First-principles data

bixbyite In2O3 in Ia-3, vacancy of In next to interstitial H, charge -2, on the In site with 6 O at 2.13 to 2.23 Å, atom: In with 6 O at 2.08 to 2.26 Å, 3.3 Å from the defect; r2SCAN; In Bader charge q (ground state): 1.94 e; shift in the QTAIM atomic charge of In from its value in the defect-free crystal: 0.00 e